DFT results

Calculations on rutile-type RuO₂ (shear strain of +1.12% between the [100] and [001] directions) with PET-OMat-S (machine-learned potential) yield an energy relative to the unstrained cell of 0.486 meV/atom and a shear stress of 1.299 GPa. With BLYP, we obtain for monoclinic Ca₂In₃GaTe₈ [Pm, no. 6] (biaxial ε∥ = +1.2%, (010) plane) an energy relative to the unstrained cell of 1.233 meV/atom and a mean in-plane stress, positive in tension of 0.441 GPa. Calculations on hexagonal Mg₃BN₃ [P6₃/mmc, no. 194] (ε = +3% along [1-100], all other strain components zero) with r2SCAN yield an energy relative to the unstrained cell of 5.593 meV/atom and a uniaxial stress, positive in tension of 4.756 GPa. Calculations on rhombohedral BaSb₂Al₂O₇ [R32, no. 155] (uniaxial strain ε = -2.4% along [11-20]) with r2SCAN yield an energy relative to the unstrained cell of 2.782 meV/atom and a uniaxial stress, positive in tension of -2.078 GPa. Calculations on GaAl4P2As3 [I-4m2] (-1.5% uniaxial strain along [110]) with PBEsol yield an energy relative to the unstrained cell of 1.171 meV/atom and a uniaxial stress, positive in tension of -1.127 GPa. With PBEsol, we obtain for foordite (SnNb₂O₆) ((001) biaxial strain, ε∥ = -4.5%, ε⊥ = 0) an energy relative to the unstrained cell of 49.90 meV/atom and a mean in-plane stress, positive in tension of -15.32 GPa. Calculations on tetragonal La₂NbAsO₈ [I-4m2, no. 119] (biaxial ε∥ = +1%, (100) plane) with r2SCAN yield an energy relative to the unstrained cell of 2.609 meV/atom and a mean in-plane stress, positive in tension of 2.594 GPa. Calculations on Au3Cu [Pm-3m] (-2% biaxial strain in the (110) plane) with PBEsol yield an energy relative to the unstrained cell of 6.289 meV/atom and a mean in-plane stress, positive in tension of -3.374 GPa. With r2SCAN, we obtain for tetragonal HgCdC₄N₄S₄ [I-4, no. 82] (uniaxial strain ε = +3% along [100]) an energy relative to the unstrained cell of 1.103 meV/atom and a uniaxial stress, positive in tension of 0.564 GPa. With r2SCAN, we obtain for tetragonal Ag₂HgSnS₄ [I-42m, no. 121] (uniaxial strain ε = +0.5% along [001]) an energy relative to the unstrained cell of 0.050 meV/atom and a uniaxial stress, positive in tension of 0.129 GPa. With HSE12s+SOC, we obtain for hexagonal Hf₂S [P6₃/mmc, no. 194] (biaxial ε∥ = -1.2%, (10-10) plane) an energy relative to the unstrained cell of 5.329 meV/atom and a mean in-plane stress, positive in tension of -3.670 GPa. With PET-OMat-S (machine-learned potential), we obtain for tetragonal MnAgZnIn [P4mm, no. 99] (uniaxial strain ε = -0.75% along [110]) (remark: doubtful: it relaxed to a cell whose proportions differ from the given one's by over 8%) an energy relative to the unstrained cell of 0.189 meV/atom and a uniaxial stress, positive in tension of -0.518 GPa. With SevenNet-l3i5+D3(BJ) (machine-learned potential), we obtain for tetragonal YScIn₂N₄ [P4mm, no. 99] (biaxial ε∥ = +1%, (001) plane) an energy relative to the unstrained cell of 2.423 meV/atom and a mean in-plane stress, positive in tension of 2.937 GPa. With PBEsol, we obtain for monoclinic Ba₃Sr₃As₂PBr₃ [Cm, no. 8] ((010) biaxial strain, ε∥ = +3.6%, ε⊥ = 0) an energy relative to the unstrained cell of 17.05 meV/atom and a mean in-plane stress, positive in tension of 2.040 GPa. With r2SCAN, we obtain for rock-salt SnTe (biaxial ε∥ = -1%, (111) plane) an energy relative to the unstrained cell of 1.447 meV/atom and a mean in-plane stress, positive in tension of -0.717 GPa. Calculations on rhombohedral InGaY₂N₄ [R3m, no. 160] (ε = +3.6% along [11-20], all other strain components zero) with PBEsol yield an energy relative to the unstrained cell of 11.47 meV/atom and a uniaxial stress, positive in tension of 6.322 GPa.